At the CHGNet 0.3.0 (machine-learned potential) level, the (001) surface of VGe₂O₆ [C2/c] (t_film = 7.8 Å) shows a surface energy of 0.8 J/m2.
According to PET-OMat-S (machine-learned potential), the (100) surface of CoFe₃Mn [Imm2] (t_film = 3.6 Å) has a surface energy of 2.6 J/m2.
At the DFT-HSE06 level, the (100) surface of MgCaSrAsSb [Cmc2₁] (t_film = 9.0 Å) shows a surface energy of 0.8 J/m2.
According to PET-OMat-S (machine-learned potential), the (10-10) surface of Cu₂Mg [P6₃/mmc] (t_film = 12.8 Å) has a surface energy of 1.2 J/m2.
At the DFT-PBEsol level, the (010) surface of Ba2CaWO6 [C2/m] (11.8 Å film) shows a surface energy of 1.0 J/m2.
At the DFT-r2SCAN level, the (001) surface of GaBiO₃ [P2₁/c] (t_film = 7.5 Å) shows a surface energy of 0.5 J/m2.
According to PET-MAD-S 1.6 (machine-learned potential), the (100) surface of SnLi₂O₃ [Cmc2₁] (t_film = 15.1 Å) has a surface energy of 0.7 J/m2.
At the r2SCAN+D3(BJ) level, the (110) surface of AgMg₂Ca₃ [P4/mmm] (t_film = 7.9 Å) shows a surface energy of 0.8 J/m2.
At the DFT-PBEsol level, the (11-20) surface of Mn3N [P-6m2] (3.8 Å film) (remark: doubtful) shows a surface energy of 3.4 J/m2.
According to DFT-r2SCAN, the (110) surface of SnCuNi₄ [C2/m] (t_film = 13.0 Å) has a surface energy of 2.0 J/m2.
According to DFT-PBEsol, the (100) surface of Ti2Ru [I4/mmm] (6.1 Å film) has a surface energy of 2.8 J/m2.
At the EAM (force field) level, the (110) surface of PdPt₃W₂ [Pmm2] (t_film = 6.8 Å) shows a surface energy of 2.0 J/m2.